Simulation summary

With B2GP-PLYP-D3(BJ)//ωB97X-D3(BJ), we obtain for the gas-phase ion-pair formation e⁻ + TaF5(py) → TaF4(py)⁺ + F⁻ + e⁻ (py: pyridine) (remark: not checked against measurements) a thermochemical threshold energy at 0 K of 8.94 eV.